Ni3Zn2Si (P-3m1) by r²SCAN → energy above competing phases 24 meV/atom
BaAs₂ (Pc, monoclinic) by HSE → calculated band gap 0.9 eV
InPaF₆ (P4₂/m, tetragonal) by r²SCAN → net moment 0.0 μB per atom
CaMg₂As₂ (P3̄m1, trigonal) by GW (G0W0@r²SCAN) → calculated band gap 2.5 eV
In3GaP4 (Pmn21) by r²SCAN → volume 24 Å³ per atom
KMgGeS₃ (Cm, monoclinic) by HSE → calculated band gap 3.4 eV
ScCo₃C (Cmcm, orthorhombic) by r²SCAN → energy of formation -0.1 eV per atom
SrB₈O₇N₄ (C2, monoclinic) by r²SCAN → net moment 0.0 μB per atom
LaMo6Se8 (R-3) by r²SCAN (remark: the magnetic order is undecided) → largest atomic moment 0.06 μB, magnetisation 0.03 T, size of the spin polarisation at Fermi level 14 %, lead of parallel spins over the best other order 1 meV per magnetic atom
cubic perovskite CsHgF₃ (Pm3̄m, cubic) by HSEsol → calculated least direct gap 4.90 eV, calculated band gap with spin-orbit coupling 2.17 eV, density 6.92 g/cm³, energy above competing phases -15 meV/atom
SbTeI (P3m1, trigonal) by HSE → calculated band gap 1.2 eV [lab value: SbTeI (phase not stated): optical gap 1.25 eV (along c, light polarised E parallel to c)]
CsNiO2 (Cmce) by r²SCAN+U → calculated band gap 1.3 eV
BaPbCu₂F₈ (I422, tetragonal) by r²SCAN → density 5.57 g/cm³, energy above competing phases 9 meV/atom, cohesive energy 4.25 eV/atom
LiAgMnBr₄ (P2/m, monoclinic) by r²SCAN+U+rVV10 → largest atomic moment 4.57 μB, magnetisation 0.00 T, lead of parallel spins over the best other order -1 meV per magnetic atom
CsTaCl6 (C2/c), gap: HSE06, wavelength: 589, thickness: 500 by r²SCAN with independent particles and HSE06's gap, where absorption reaches 1 per μm → photon energy at which absorption reaches 1 per μm 4.10 eV
GdPd₄Ag (F4̄3m, cubic) by r²SCAN → density 10.85 g/cm³, energy above competing phases 52 meV/atom, cohesive energy 4.42 eV/atom, states at Fermi level 0.76 per eV per atom
CuC₂O₄·2H₂O (C2/m, monoclinic) by r²SCAN+rVV10 → calculated band gap 1.1 eV
CrOBr (Pmmn, orthorhombic) by r²SCAN+U (remark: the magnetic order is undecided) → largest atomic moment 2.48 μB, magnetisation 0.64 T, lead of parallel spins over the best other order 0.0 meV per magnetic atom
Ag2BaS2 (P-3m1) by HSE → calculated least direct gap 2.00 eV
Ti₂NiCu (P2₁/m, monoclinic) by GGA-PBE → shear modulus 29 GPa, Young's modulus 81 GPa [lab value: Ti2NiCu (amorphous): Young's modulus 93 GPa]
Fr₃InCl₆ (R3̄c, rhombohedral) by r²SCAN+rVV10 → energy of formation -2.0 eV per atom
TlLaF6 (Pmn21) by HSE → calculated band gap 5.0 eV
BeAl₂Se₄ (I4̄, tetragonal) by r²SCAN+rVV10 → calculated band gap 2.8 eV
Na2MnCl4 (Pbam) by r²SCAN+U+rVV10 (remark: the magnetic order is undecided) → largest atomic moment 4.48 μB, magnetisation 0.00 T, lead of parallel spins over the best other order 0.0 meV per magnetic atom